First-principles data

With DD-PBE0 on HSE06 geometries, we obtain for F on O's site next to a vacancy of Si in alpha-quartz SiO2 (P3221) (charge 0, spin 1/2, about C1 symmetry, nucleus: Si with 4 O at 1.61 to 1.65 Å, 1.65 Å from the atom with the most spin) (remark: the isotropic part lacks core polarization) an isotropic part of the ²⁹Si hyperfine tensor of 45.7 MHz and a silicon-29 dipolar hyperfine coupling constant (A∥ − A_iso)/2 of -1.12 MHz.
Calculations on the reaction MoO2Cl2 → MoO2Cl* + Cl* at a full inhibitor layer of butylphosphonic acid (bound by BuPO3H2 → PC4H10O3* + ½ H2; 5.9 per nm²), less one molecule per cell, on bare molybdenum(110) (1.54 nm² supercell, gas pressure 10 Pa) with transition-state theory on rev-vdW-DF2//r2SCAN+rVV10 (remark: not checked against measurements; from a constrained structure, not a true saddle; the adsorbed precursor is ionized, so this holds only at about one per cell; the reference layer relaxed to a lower form; the top may be a constrained point on the way into the layer; with estimated vibrations) yield an Arrhenius activation energy of the reaction from the adsorbed state at 400 °C of 1.82 eV, a log10 of the rate constant from the adsorbed state in s⁻¹ at 400 °C of -1.8 and a log10(r_fwd / s⁻¹) per site at 400 °C, reverse reaction neglected of -8.0.
Calculations on Ta on Hf's site in HfO2 (Pca21) (net spin 2 μB at charge -1 and 1 μB at charge -2) with DFT-r2SCAN (remark: one charge is never the lowest (negative U)) yield a mass-weighted displacement ΔQ between charge states -1 and -2 of 9.02 amu^½ Å and a maximum atomic displacement between charge states -1 and -2 of 0.57 Å.
Calculations on Li on Mg's site in MgO (Fm-3m) (charge -1, no free-carrier scattering, 1e20 defects/cm³) with HSE06 (partly with r2SCAN force constants) + T-matrix and Boltzmann transport (remark: the same calculation in r2SCAN missed its lab check on dopants that give free carriers; the defect's scattering is probably a little low) yield a mean defect-induced phonon scattering rate at 2 THz of 0.098 ns⁻¹, a mean defect-induced phonon scattering rate at 3 THz of 0.38 ns⁻¹, a mean defect-induced phonon scattering rate at 4 THz of 1.1 ns⁻¹, a mean defect-induced phonon scattering rate at 6 THz of 6.6 ns⁻¹, a mean defect-induced phonon scattering rate at 8 THz of 47 ns⁻¹ and a mean defect-induced phonon scattering rate at 12 THz of 90 ns⁻¹.
Calculations on the reaction I2* → 2 I* on Ru/Si-terminated CsCl-type RuSi(110) with harmonic transition-state theory on optB88-vdW//rev-vdW-DF2 (remark: the same calculation in rev-vdW-DF2 missed its lab check on barriers; no saddle, as the path falls straight to the products; a reactant or product has no intact minimum) yield a log10 of the reverse rate constant in s⁻¹ at 300 °C, per site at unit coverages of 2.6.
With r2SCAN+rVV10, we obtain for HBr on Si(110) terminated by one H atom per surface Si atom (molecularly adsorbed at 0.80 per nm²) (remark: not checked against measurements) an energy of adsorption, negative when adsorption is favorable of -0.15 eV.
Calculations on the gas-phase reaction TaMe5 + HF → TaMe4F + CH4 with ωB97M(2)//PBE0-D3(BJ) (remark: not checked against measurements; the reactants first form a complex; the barrier from the reactants' complex may be much higher) yield a one-step barrier height in enthalpy at 298 K with respect to the free reactants of -10.1 kJ/mol.
With ωB97X-D3(BJ), we obtain for the gas-phase reaction MoOF4 + SiH(NH2)3 → MoH(OSi(NH2)3)F4 (second reactant: a molecular model of a hydride on nitride; surface modeled: silicon nitride) a Mo Hirshfeld charge (first reactant) of 1.13 e, a bond distance d(Si–H) (reactant 2, reacting bond) of 1.49 Å, a MBO of the reacting Si–H bond in reactant 2 of 0.95 and a Hirshfeld atomic charge q(Si) in the second reactant of 0.42 e.
With ωB97M-V/SMD//B3LYP-D4, we obtain for Si-H bond cleavage in SiH(SiH3)2-H (Si cluster model) by aqueous NH3 (adduct-free direct pathway, 1 M etchant, 3 added explicit waters) (remark: this method missed its lab check; no saddle was found, so a constrained structure stands in for it) a relative Gibbs free energy of TS1 (Si-N bond making, Si-H bond breaking, 25 °C, separated reactants = 0) of 163.2 kJ/mol.
Calculations on the initial uptake of HfI4 after the inhibitor trimethoxy(propyl)silane (100 Pa; a layer with a one-molecule gap in each cell wherever it stays) on clean copper (111) versus OH-terminated amorphous HfO2 (6.7 OH/nm²) (under 10 Pa of precursor) with transition-state theory on r2SCAN+rVV10 (no better than guessing on published processes) (remark: this method missed its lab check on sticking probabilities; first steps on ideal surfaces, not a film's selectivity; one patch of a glass that a learned potential made; the limits are for a further step that takes 1 s or no time; this approach missed its lab check on selectivity) yield a lower limit of log10 of the uptake-rate ratio Cu(111)/HfO2 at 150 °C of 0.0 and an upper limit of log10 of the uptake rate on Cu(111) over that on HfO2 at 150 °C of 3.1.
Calculations on the reaction Ru(EtCp)2 → Ru(EtCp)* + EtCp* (Ru(EtCp)2 = bis(ethylcyclopentadienyl)ruthenium) on clean, unfunctionalized surface of amorphous Al2O3 (1.11 nm² supercell) with ωB97M-V//r2SCAN+rVV10 (remark: r2SCAN+rVV10 missed its lab check on barriers; one patch of a glass that a learned potential made; the saddle covers only part of the step) yield a saddle-point energy relative to the isolated reactants of 0.69 eV.
With r2SCAN ΔSCF on r2SCAN+rVV10 geometries, we obtain for a surface Ru atom (bonded to 6 Al and 4 Ru, and to I of the adsorbate; 0.1 Å above the adsorbate-free surface's top heavy atom; one of 6 alike) beside intact adsorbed HfI4 on bare RuAl(110) (coverage 1.00 per nm²) (remark: its lab check passed, but had no case like this; partly dissociated, with a bond stretched by over 18%; its calibration, in a metal, may not carry over) a Ru 3d5/2 binding energy (referenced to the Fermi level, calibrated to one measured line) of 278.55 eV.
Calculations on gaseous ZrF4(CO) (name: carbonyltetrafluorozirconium) with ωB97M-V without VV10//ωB97X-D3(BJ) (remark: not checked against measurements) yield a mean static electronic polarizability volume α′ of 7.16 Å^3.
Calculations on IrI3 on the (111) surface of iridium with detailed balance with unit sticking on RPBE//rev-vdW-DF2 (remark: the same calculation in rev-vdW-DF2 missed its lab check on binding energies) yield a log10 k_des(200 °C) in s⁻¹ of -22.9, a log10 k_des(300 °C) in s⁻¹ of -15.6 and a log10 k_des(400 °C) in s⁻¹ of -10.6.
With ωB97X-D3(BJ), we obtain for the gas-phase ligand exchange Ir(C2H4)2Cp + AlCl3 → Ir(C2H4)2Cl + AlCpCl2 a d(Ir–Cl) of the new bond in the first product of 2.28 Å, a Mayer bond order (MBO) of the newly formed Ir–Cl bond in the first product of 0.83, a charge on Ir in the first product from Hirshfeld population analysis of 0.27 e, an Al-C bond length in the second product (bond formed by the reaction) of 2.19 Å, a MBO of the newly formed Al–C bond in product 2 of 2.18 and a q_Hirshfeld(Al) in product 2 of 0.46 e.
With r2SCAN+rVV10, we obtain for tetragonal (P42/nmc) ZrO2 with In on 6.25% of the cation sites and compensating vacancies on 1.56% of the O sites (clamped to the polar phase's (111) plane at -2% biaxial strain, in its own lowest orientation, one quasi-random Zr30In2O63 cell) (remark: this method missed its lab check; linear only in small fields) a one third of the trace of the static dielectric tensor at fixed strain of 42.2, a strain-clamped static relative permittivity normal to the film, c axis at about 55° to the normal of 55.4, a smallest principal static relative permittivity, strain-clamped of 19.1, a middle principal static relative permittivity at fixed strain of 37.5 and an ε_max^S (static, largest principal value) of 70.0.
Calculations on amorphous CaMgSi2O6 with one added Al atom (mean over the most stable site of each cell) with PBEsol on r2SCAN geometries (remark: not checked against measurements; a learned potential made the glass; charge or spin leaves the guest in some cells) yield an ε(0/+) − E_v of 3.78 eV.
With scalar-relativistic r2SCAN, we obtain for the isolated neutral Cl–Co diatomic system (lowest-lying state found, taken as positive with the positive pole at Co) a dipole moment function μ(R) at R = 1.1 Å of 1.27 D, a dipole moment function μ(R) at R = 1.2 Å of 1.61 D, a dipole moment function μ(R) at R = 1.3 Å of 1.80 D, a dipole moment function μ(R) at R = 1.4 Å of 2.01 D, a dipole moment function μ(R) at R = 1.5 Å of 2.54 D and a dipole moment function μ(R) at R = 1.6 Å of 2.80 D.
Calculations on an O atom (bonded to 2 In, 1 Ga and 1 Zn at 1.89 to 2.24 Å) in non-crystalline InGaZnO4 formed by cooling at 3 kelvin per picosecond (quenched, defect-free, sample ID 8) with HSE06 on r2SCAN geometries (remark: such values missed their lab check; a learned potential made the glass) yield an oxygen-17 quadrupolar coupling C_Q of -2.07 MHz.
Calculations on oxygen vacancy near the a-HfO2/a-In2O3 interface (a-HfO2 side, 4.2 Å from interface 2, site with 3 Hf nearest neighbors) with DFT-HSE06 (remark: one site in one model; shallow levels aren't counted; a lower structure may be missing) yield a Fermi-level-independent charge state in the band gap of amorphous In2O3 of 2 e.
With r2SCAN-D4//ωB97X-D3(BJ), we obtain for the gas-phase ion-pair formation e⁻ + SiCl2(NEt2) → SiCl(NEt2)⁺ + Cl⁻ + e⁻ (remark: not checked against measurements) a thermodynamic threshold energy at 0 K of 7.43 eV.
Calculations on an extra In atom in amorphous SiO2 with one OH group to six Si (charge +1, mean over cells' lowest sites) with DFT-r2SCAN (remark: the glass is a bond-switching model) yield an electrons lost by In according to Bader charge analysis of 0.91 e and a total spin moment of the cell of 0 Bohr magnetons.
With r2SCAN+rVV10, we obtain for wurtzite ZnO with 25% Cd on the cation sublattice ((0001) film, +3% epitaxial strain, one Zn36Cd12O48 SQS supercell, single-domain state) (remark: not checked against measurements) a stiffness matrix element C11 of 182 GPa, a stiffness matrix element C12 of 116 GPa, a stiffness matrix element C13 of 104 GPa, a stiffness matrix element C33 of 128 GPa and a stiffness matrix element C44 of 37 GPa.
With HSEsol, we obtain for Zn-site K in wurtzite zinc oxide (charge-state-specific ground-state geometry) (remark: not checked against measurements) an Ω_rel for q = -1 with E_F at the valence-band maximum of 11.5 Å^3, a ΔV_rel (q = -1, E_F = E_C) of 9.1 Å^3, a dE_f/dε_∥ ((001) biaxial strain, tension positive, charge state -1, E_F = E_VBM) of -117 meV/% and a dE_f/dε (uniaxial stress ∥ [100], tensile ε > 0, q = -1, E_F = E_VBM) of -32 meV/%.
With harmonic transition-state theory on r2SCAN+rVV10//rev-vdW-DF2, we obtain for the reaction tmeda* → CH3N(CH3)CH2CHN(CH3)CH3* + H* on Ni(111) (tmeda: tetramethylethylenediamine) (remark: the same calculation in rev-vdW-DF2 missed its lab check on barriers) a log10 of the forward rate coefficient in s⁻¹ at 200 °C of 7.9, a log10 of the forward rate coefficient in s⁻¹ at 300 °C of 9.0, a log10 of the forward rate coefficient in s⁻¹ at 400 °C of 9.8, a log10 of the reverse rate constant in s⁻¹ at 300 °C, per site at unit coverages of 6.2 and a log10 of the reactive sticking coefficient at 300 °C of 0.0.
Calculations on an O atom (neighbours Ga at 1.84 Å (which has 3 O), Ga at 1.85 Å (4 O), In at 2.23 Å (5 O); 2.95 Å from the defect) at an O vacancy (charge +1; the missing O was bonded to 1 In and 2 Ga; nearest metals Ga at 1.8 Å, Ga at 2.1 Å, In at 2.3 Å, In at 3.1 Å and In at 3.5 Å) in indium gallium oxide (amorphous, 2 In per 1 Ga) with DFT-r2SCAN (remark: not checked against measurements; a learned potential made the glass; it may ionize in a larger cell; this form is never the stable one in HSE06) yield a one-third of the trace of the ¹⁷O hyperfine tensor of -47.9 MHz, a ¹⁷O HFC tensor principal value of least magnitude of -38.8 MHz, a ¹⁷O hyperfine principal value (intermediate in magnitude) of -38.9 MHz and a largest-magnitude ¹⁷O A-tensor principal component of -65.9 MHz.
With DFT-r2SCAN, we obtain for D019 Al3Y(0001) with a flat, clean surface (surface cell area 137 Å²) (remark: not checked against measurements) a k∥-conserving fraction of electron reflection of 1 and an electron interband reflection coefficient of 0.20.
Calculations on aqueous Si–N bond cleavage in SiF3-N(SiH3)2 (Si3N4 cluster model) by H2O with the assistance of NH3 (3 additional explicit water molecules, 1 M etchant, associative mechanism) with ωB97M-V/C-PCM//B3LYP-D4 (remark: this method missed its lab check) yield a G_rel of the product complex (25 °C, reference: infinitely separated reactants) of -61.2 kJ/mol.
Calculations on the aqueous cleavage of the Ge-O bond of Ge(OH)3-OGe(OH)3 (a cluster model of GeO2) by H3PO4 (3 further explicit waters, etchant at 1 mol/L, associative path) with PBE0-D3(BJ)/SMD//B3LYP-D4 (remark: this method missed its lab check) yield a ΔG‡ at 25 °C (maximum rise in G from the reactants or any prior minimum) of 33.7 kJ/mol and a common logarithm of the transition-state theory (TST) rate per bond per second in 1 molar etchant at 25 °C of 6.9.
Calculations on the gas-phase dissociative ionization e⁻ + GaMe2(SiCl3) → GaMe(SiCl3)⁺ + CH3 + 2 e⁻ with PBE0-D3(BJ)//ωB97X-D3(BJ) (remark: not checked against measurements) yield a thermodynamic threshold energy at 0 K of 9.53 eV.
With r2SCAN+rVV10, we obtain for the reaction Si-N + HCl → Si-Cl + H-N of one molecule with one Si-N bond in amorphous Si3N4 (at one 1.65 Å bond picked as typical, with the attacked Si bonded to 4 N, and the leaving N to 2 Si at an angle of 129° to the bond) (remark: a learned potential made the glass; other bonds change too; the molecule splits at another bond first; the attacked bond doesn't fully break) a ZPE(products) − ZPE(free reactant molecule) − ZPE(empty glass) of 0.19 eV.
Calculations on gaseous RuH2(PF3)2 (name: dihydridobis(trifluorophosphine)ruthenium) with ωB97X-D3(BJ) yield a zero-point vibrational energy of 1.018 eV.